Computed values

Crystal, Space group, Case, Theory, Remark, Result
IGZO, No. 10, "Co-for-Ga substitution, Ga and Zn ordered in rows, charge -1, spin 3/2, about Cs symmetry, nucleus: Ga with 5 O at 1.85 to 2.20 Å, 3.31 Å from the atom with the most spin, mean of 2 alike", DD-PBE0 on HSE06 geometries, -, site spin magnetisation (Voronoi-cell integration) 0.003 electrons
monoclinic zirconium oxide, No. 14, "Nb-for-Zr substitution paired with a Ga-for-Zr substitution, charge +1, spin 1/2, about C1 symmetry, nucleus: Nb with 7 O at 1.93 to 2.31 Å, part of the defect, 4.1 Å from the atom with the most spin", HSE06, "a lower, rearranged state exists", site spin magnetisation (Voronoi-cell integration) 0.000 electrons
α-quartz SiO2, P3221, "Hf on Si's site next to S on O's site, charge -1, spin 1/2, about C1 symmetry, nucleus: Si with 3 O at 1.64 to 1.66 Å and 1 S at 2.06 Å, 3.03 Å from the atom with the most spin", HSE06, this charge is never the stable one, site spin magnetisation (Voronoi-cell integration) 0.198 electrons; PAW-sphere s spin population of the atom 0.004 electrons; spin-up minus spin-down p occupation in the atom's PAW sphere 0.031 electrons; atomic d spin population ρd (PAW sphere) 0.023 electrons
monoclinic hafnium dioxide, No. 14, "O vacancy paired with a Zr-for-Hf substitution, charge -1, spin 1/2, on the O site with 4 Hf at a mean 2.20 Å, about C1 symmetry, nucleus: Hf with 7 O at 2.04 to 2.25 Å, 5.74 Å from the atom with the most spin", PBEsol on HSE06 geometries, -, site spin magnetisation (Voronoi-cell integration) 0.012 electrons
gallium(III) phosphide, -, "O-for-P substitution paired with a N-for-P substitution, charge 0, spin 1/2, about Cs symmetry, nucleus: P with 4 Ga at 2.35 to 2.38 Å, 5.51 Å from the atom with the most spin", PBEsol on HSE06 geometries, -, site spin magnetisation (Voronoi-cell integration) 0.015 electrons
HfZrO4, Pc, "Ga on Hf's site next to Ti on Hf's site, polar orthorhombic phase, Hf and Zr in alternate (001) planes, charge 0, spin 1/2, about C1 symmetry, nucleus: Zr with 7 O at 2.03 to 2.29 Å, 3.53 Å from the atom with the most spin", PBEsol on HSE06 geometries, "a lower, rearranged state exists", site spin magnetisation (Voronoi-cell integration) -0.002 electrons
sinoite (disilicon dinitride oxide), -, "C-for-N substitution paired with a C-for-N substitution, charge -1, spin 1/2, about C1 symmetry, nucleus: Si with 1 O at 1.64 Å, 2 N at 1.72 to 1.73 Å and 1 C at 1.79 Å, 1.79 Å from the atom with the most spin", HSE06, -, site spin magnetisation (Voronoi-cell integration) 0.020 electrons; PAW-sphere s spin population of the atom -0.003 electrons; spin-up minus spin-down p occupation in the atom's PAW sphere -0.003 electrons; atomic d spin population ρd (PAW sphere) 0.010 electrons
silicon, -, "Pt substitutional paired with a Ga substitutional, charge 0, spin 1/2, about Cs symmetry, nucleus: Si with 4 Si at 2.35 to 2.36 Å, 3.95 Å from the atom with the most spin, mean of 2 alike", PBEsol on HSE06 geometries, -, site spin magnetisation (Voronoi-cell integration) 0.034 electrons
beta-silicon nitride, -, "antisite Si on the N sublattice paired with an O-for-N substitution, charge -1, spin 1/2, on the N site with 3 Si at a mean 1.74 Å and the N site with 3 Si at a mean 1.74 Å, about C1 symmetry, nucleus: Si with 3 Si at 2.17 to 2.19 Å, part of the defect, 2.54 Å from the atom with the most spin", r2SCAN on HSE06 geometries, -, site spin magnetisation (Voronoi-cell integration) 0.100 electrons
4H-silicon carbide, -, "Cl-for-C substitution paired with antisite C on the Si sublattice, 4H polytype, charge 0, spin 1/2, on the hexagonal site of C and the quasi-cubic site of Si, about Cs symmetry, nucleus: Si with 3 C at 1.83 Å, 1 Cl at 2.51 Å and 2 Si at 2.64 to 2.65 Å, with the most spin", PBEsol on HSE06 geometries, -, site spin magnetisation (Voronoi-cell integration) 0.272 electrons
diamond-cubic Ge, Fd-3m, "Au on Ge's site, at the measured lattice, charge -2, spin 1/2, about Cs symmetry, nucleus: Ge with 4 Ge at 2.45 to 2.46 Å, 7.94 Å from the atom with the most spin, mean of 2 alike", DD-PBE0 on HSE06 geometries, sensitive to the k-mesh, site spin magnetisation (Voronoi-cell integration) 0.023 electrons
indium(III) phosphide, -, "P vacancy paired with a Mg-for-In substitution, charge +1, spin 1/2, about C3v symmetry, nucleus: In with 3 P at 2.52 Å, with the most spin, mean of 3 alike", DD-PBE0 on HSE06 geometries, this charge is never the stable one, site spin magnetisation (Voronoi-cell integration) 0.189 electrons